Simulation summary

DFT-PBEsol gives ordered Y₄CSe₁.₅S₀.₅ (C2/m, No. 12) an average volume per atom of 23.6 Å³/atom.

PET-OMAD-S (machine-learned potential) predicts that the (010) surface of Cd3ZnTe4 (Pmc21) (15.6 Å film) has a surface formation energy of 0.25 J m⁻².

DFT (LDA) predicts that the (110) surface of K3BiO4 (P-1) (7.6 Å film) has an electron affinity χ of 3.18 eV.

DFT-HSE06 predicts that the Se_O defect in RuO₂ (Pa3̄, No. 205) (1 out of 32) has a substitution energy of 3.23 eV.

DFT-PBEsol predicts that a neutral Ni-on-Al antisite (site 3 of 3) in Sc2NiAl8 (P4/mmm) (44-atom cell) has a mean density of states in a window of roughly ±0.4 eV centred on EF of 0.331 states/eV per atom.

HISS gives the (1 0 0) surface of CsTl₂NbTe₄ (I4̄2m, No. 121) (12.3 Å thin film) an ionization potential of 5.73 eV.

BEEF-vdW predicts that P substituting for As in HfZrAs2S2 (C2) (1 in 10) has a mean density of states in a window of roughly ±0.4 eV centred on EF of 0.189 states/eV per atom.

DFT-PBEsol gives the As_Te defect (site 1 of 2) in Ge₆S₃SeTe₂ (P1, No. 1) (1 out of 4) a substitution energy of 0.27 eV.

r2SCAN+rVV10 gives Sn₃Se₄S₂ (Cm, No. 8) (remark: doubtful: it includes the strain energy of another functional's geometry) a ΔEf of -0.49 eV/atom.

TM gives O substituting for P (6-fold site) in MgFe6P4 (P-6m2) (1 in 12) (remark: doubtful: the result may owe much to the strain of another method's geometry) a DOS spin polarization near EF of -35.95 %.

DFT-PBEsol predicts that the (101̄0) surface of ScCoGe (P6̄2m, No. 189) (5.5 Å thin film) has a surface formation energy of 2.23 J m⁻².

rMS-RPBEl gives the Bi_Se⁰ defect (6-fold site) in ordered BiSbSe₁.₅Te₁.₅ (C2/m, No. 12) (30-atom supercell) a calculated HOMO-LUMO gap of 0.000 eV.